Computed values

With r2SCAN, we obtain for an O vacancy with added F near the interface of amorphous Al2O3 on amorphous InGaZnO4 (2.5 Å into the amorphous InGaZnO4 from interface 2) (remark: one site in one model; includes a wider rearrangement of the stack; not checked against measurements) an energy to release F to an interstitial site 6.3 Å into amorphous InGaZnO₄, Fermi level at the CBM of amorphous InGaZnO₄ of 1.46 eV.